Computed values

When Ca3 F8 Pb1 (Pm-3m) is calculated with rSCAN, the mean electron mass is 1.10 m_e.

When MgSiO3 (magnesium metasilicate) (R32) is calculated with WC, the mean electron mass is 0.38 m_e.

We ran HSE on In1 K1 O6 Si2 (C2/c) and found that its mean electron mass is 0.44 m_e.

When Al1 F6 K1 Sn1 (P1) is calculated with AM05 (remark: doubtful), the mean electron mass is 0.75 m_e.

We ran GGA-PBEsol on LaZrTaO6 (P42nm) and found that its mean electron mass is 1.90 m_e.

When Al4 As1 P2 Sb1 (Amm2) is calculated with GGA-PBEsol, the mean electron mass is 0.28 m_e.

We ran v2-sregTM on spinel ZnSc2O4 and found that its mean electron mass is 0.44 m_e.

We ran GGA-PBEsol on KGaBr3 (C2/m) and found that its mean electron mass is 0.74 m_e.

When Bi1 Cl3 F1 Rb1 (Cm) is calculated with HSE, the mean electron mass is 0.52 m_e.

We ran DFT-LDA on Ge1 O3 Sn1 (R-3c) and found that its mean electron mass is 1.05 m_e.

When Ag1 As1 Au1 O8 P1 Sr2 (Amm2) is calculated with r2SCAN+D3(BJ), the mean electron mass is 0.41 m_e.

When BaMoO4 (barium molybdate(VI)) (Cmcm) is calculated with GGA-PBEsol, the mean electron mass is 1.39 m_e.